First-principles data

Neutral Ge on the Cr site in a sheet of ordered Ge0.5Si0.5CrSe3 (simulation box of 30 atoms) was studied in DFT (PBEsol) (remark: doubtful: the moment doesn't fit the electron count, so bands are partly filled on this k-mesh), where its calculated E_LUMO − E_HOMO equals 0.000 eV.

A vanadium atom occupying a Ge lattice site in orthorhombic ordered Ge0.5Sn0.5O2 in Cmmm (site fraction 1/4) was studied in DFT (LDA), where its calculated E_LUMO − E_HOMO equals 0.484 eV.

Within DFT (PBE), neutral Sb on the Te site (site 1 of 5) in triclinic ordered BiSbS0.5Te2.5 in P1 (simulation box of 30 atoms) is found to have a calculated E_LUMO − E_HOMO of 0.000 eV.

A Fe atom occupying a Zn lattice site (site 2 of 3) in trigonal ordered Mg0.25Zn0.75O in P3m1 (site fraction 1/12) was studied in hybrid DFT (HSE06), where its calculated E_LUMO − E_HOMO equals 0.000 eV, its total magnetic moment per cell equals 4.003 Bohr magnetons and its maximum site-projected spin moment equals 3.590 Bohr magnetons.

A neutral Mo vacancy in beta-MoSi2 in P6222 (27-atom cell) was studied in DFT (LDA), where its calculated E_LUMO − E_HOMO equals 0.000 eV.

Within WC, an O atom occupying a N lattice site (site 4 of 4) in trigonal ordered In0.25Ga0.75N in P3m1 (6.25% O doping) is found to have a calculated E_LUMO − E_HOMO of 0.000 eV.

Within DFT (PBEsol), a Si atom occupying a N lattice site (site 1 of 2) in trigonal Ga2NP in P3m1 (site fraction 1/8) is found to have a calculated E_LUMO − E_HOMO of 0.000 eV.

Within r²SCAN+rVV10, a neutral Hf interstitial in monoclinic HfSnS2Se2 in Pm (simulation box of 24 atoms) is found to have a calculated E_LUMO − E_HOMO of 0.000 eV.

A Sb atom occupying a S lattice site (next to 3 Ga) in rhombohedral ordered In0.5Ga0.5S in R3m (12.5% Sb doping) was studied in DFT (PBEsol), where its calculated E_LUMO − E_HOMO equals 0.000 eV.

Within HSEsol, Sb substituting for Si in LuScSi2O7 in C2 (1 in 8) is found to have a calculated E_LUMO − E_HOMO of 1.490 eV, a total magnetic moment per cell of 1 Bohr magnetons and a maximum site-projected spin moment of 0.227 Bohr magnetons.

Within HSE06@PBE, a neutral vacant Sb site (site 1 of 2) in rhombohedral ordered K0.5Na0.5SbO3 in R3 (simulation box of 30 atoms) is found to have a calculated E_LUMO − E_HOMO of 1.699 eV, a total magnetic moment per cell of 5 Bohr magnetons and a maximum site-projected spin moment of 0.532 Bohr magnetons.

Within HSE06@PBE, a neutral vacant W site in a sheet of tungsten disulfide (WS2) (simulation box of 36 atoms) is found to have a calculated E_LUMO − E_HOMO of 0.976 eV.